DFT results

According to DFT-PBEsol, a neutral Te vacancy in a sheet of Ti2SiAsTe2 (24-atom cell, from the pure elements) has a defect formation enthalpy ΔHf of 2.48 eV.
At the DFT-PBEsol level, a neutral Ga vacancy (site 3 of 3) in InGa6P7 (space group Imm2) (28-atom cell, from the pure elements) shows a defect formation enthalpy ΔHf of 4.23 eV.
At the r2SCAN+D3(BJ) level, a neutral Rb vacancy in Rb2NaNbOF5 (space group I4mm) (30-atom cell, from the pure elements) shows a defect formation enthalpy ΔHf of 1.44 eV.
According to rev-vdW-DF2, a neutral Nb vacancy in GeNbPt (space group P6̄m2, hexagonal) (36-atom host supercell, chemical potentials taken from the elemental phases) (remark: doubtful: it includes the strain energy of another functional's geometry) has a defect formation enthalpy ΔHf of 0.38 eV.
At the PET-OMAD-S (machine-learned potential) level, a neutral C interstitial in SrRhNiGa2 (space group I-4m2) (25-atom cell, from the pure elements) shows a defect formation enthalpy ΔHf of 2.03 eV.
According to DFT (LDA), a neutral Se vacancy (next to 4 Zn) in MgSe₂Zn (space group Cm, monoclinic) (32-atom supercell under +0.8% (101̄0) biaxial strain ({211} of the parent cubic lattice), pure-element chemical potentials) (remark: doubtful: it includes the strain energy of another functional's geometry) has a defect formation enthalpy ΔHf of 3.76 eV.
At the DFT-PBEsol level, a neutral Te vacancy in InNaSeTe (space group Cc, monoclinic) (32-atom host supercell, chemical potentials taken from the elemental phases) shows a defect formation enthalpy ΔHf of 1.23 eV.
According to DFT-PBEsol, a neutral Te vacancy (site 3 of 4) in Ba2GeTe5 (space group Cm) (32-atom cell, from the pure elements) has a defect formation enthalpy ΔHf of 0.30 eV.
According to DFT-PBEsol, a neutral N vacancy (next to 4 Ge) in Ge₅HfN₈ (space group R3̄m, rhombohedral) (28-atom host supercell, chemical potentials taken from the elemental phases) has a defect formation enthalpy ΔHf of 2.54 eV.
According to DFT (LDA), a neutral Fe vacancy in Fe₃Mg₂P (space group R3̄m, rhombohedral) (24-atom host supercell, chemical potentials taken from the elemental phases) (remark: not the ground state; doubtful: it includes the strain energy of another functional's geometry) has a defect formation enthalpy ΔHf of 1.43 eV.
According to rMS-RPBEl, neutral O at an interstitial site in CSb₃Zr₅ (space group P6₃/mcm, hexagonal) (36-atom host supercell, chemical potentials taken from the elemental phases) (remark: doubtful: it includes the strain energy of another functional's geometry) has a defect formation enthalpy ΔHf of -1.80 eV.
At the PET-MAD-S 1.6 (machine-learned potential) level, a neutral V vacancy (next to 4 C and 2 N) in Hf2V2C3N (space group Pmmm) (32-atom cell, from the pure elements) shows a defect formation enthalpy ΔHf of 3.45 eV.